According to r2SCAN+rVV10, a 6-atom Mg cluster on bare MgO(100) (lowest flat-lying form) has a r_min(Mg-Mg) within the cluster of 2.98 Å, a nearest-neighbor distance to a surface O atom of 2.20 Å, a Hirshfeld-partitioned net spin moment on the supported cluster of 0.0 μ_B and a cluster adhesion energy referenced to the unrelaxed gas-phase cluster in its supported shape (positive means bound) of 4.03 eV.